strontium zinc molybdenum nitride SrZn2MoN4 (space group P4/nmm, tetragonal) | r2SCAN | enthalpy of formation: -0.4 eV atom⁻¹
scandium chromium tantalum oxide ScCrTaO7 (space group C2/c, monoclinic) | r2SCAN+rVV10 | enthalpy of formation: -2.8 eV atom⁻¹
GeN (space group P21/m, monoclinic) | r2SCAN | enthalpy of formation: -0.1 eV atom⁻¹
lanthanum scandium germanide La3ScGe3 (space group C2/c, monoclinic) | r2SCAN | enthalpy of formation: -0.9 eV atom⁻¹
barium strontium beryllium oxide Ba2Sr2BeO5 (space group P212121, orthorhombic) | r2SCAN | enthalpy of formation: -2.8 eV atom⁻¹
MgZnMo2N4 (space group P-3m1) | r2SCAN | enthalpy of formation: -0.7 eV atom⁻¹
zinc indium oxide Zn3In2O4 (space group R3m, rhombohedral) | r2SCAN | enthalpy of formation: -1.4 eV atom⁻¹
LuRu2 (space group P63/mmc) | r2SCAN | enthalpy of formation: -0.4 eV atom⁻¹
lithium cadmium tin germanide Li2CdSnGe (space group Imma, orthorhombic) | r2SCAN | enthalpy of formation: -0.2 eV atom⁻¹
zirconium tantalum nitride ZrTaN3 (space group Pba2, orthorhombic) | r2SCAN | enthalpy of formation: -1.5 eV atom⁻¹
bismuth tin sulfide Bi2SnS5 (space group R-3m, rhombohedral) | r2SCAN+rVV10 | enthalpy of formation: -0.4 eV atom⁻¹
Zn3TeO6 (space group R3, rhombohedral) | r2SCAN | enthalpy of formation: -1.4 eV atom⁻¹